Computed values

- LuTa<sub>7</sub>O<sub>19</sub> (lutetium tantalum oxide) [P-6c2]: r2SCAN meta-GGA energy separation between the two highest valence bands 0.00 eV
- AgScMo<sub>2</sub>O<sub>8</sub> (silver scandium molybdenum oxide) [P-3m1]: r2SCAN meta-GGA energy separation between the two highest valence bands 0.00 eV
- Sr<sub>7</sub>NbSi<sub>2</sub>N<sub>9</sub> [P2<sub>1</sub>/m]: r2SCAN meta-GGA energy separation between the two highest valence bands 0.17 eV
- C<sub>5</sub>H<sub>7</sub>N<sub>5</sub>O<sub>2</sub>S [P2<sub>1</sub>/c]: r2SCAN+rVV10 energy separation between the two highest valence bands 0.00 eV
- C<sub>12</sub>H<sub>13</sub>N<sub>5</sub>O<sub>5</sub> [P2<sub>1</sub>]: r2SCAN+rVV10 energy separation between the two highest valence bands 0.00 eV
- ScPO<sub>4</sub> [P6<sub>4</sub>22]: r2SCAN meta-GGA energy separation between the two highest valence bands 0.00 eV
- Ca<sub>3</sub>Ta<sub>4</sub>O<sub>12</sub>F<sub>2</sub> [R-3m]: r2SCAN meta-GGA energy separation between the two highest valence bands 0.05 eV
- MgTa<sub>2</sub>O<sub>6</sub> (magnesium tantalum oxide) [Pbcn]: r2SCAN meta-GGA energy separation between the two highest valence bands 0.00 eV